{"compound": "Al2BeSiN4", "space_group": "Pc, No. 7", "method": "a fit to the RPA's screening (on r2SCAN's bands)", "inverse range of the screening [Å⁻¹]": 1.44}